First-principles data

PBE0-D3(BJ)/SMD//B3LYP-D4 with no outer waters run on the aqueous equilibrium [Ga(H2O)6]³⁺ + C2H3N3 ⇌ [Ga(C2H3N3)(H2O)5]³⁺ + H2O, ligand, in any protonation state: 1,2,4-triazole (remark: the same calculation in ωB97M-V/SMD missed its lab check; the method's mean absolute error on like measurements is 8.8 log units) finished: log₁₀ K_bind (25 °C) = 2.7
LC-ωPBE-D3(BJ)/SMD//B3LYP-D4 with no outer waters run on [Fe(NH₃)(H₂O)₅]³⁺(aq) + NH₃(aq) ⇌ [Fe(NH₃)₂(H₂O)₄]³⁺(aq) + H₂O (remark: the same calculation in ωB97M-V/SMD missed its lab check; the method's mean absolute error on like measurements is 8.8 log units) finished: log₁₀ K_bind (25 °C) = 6.9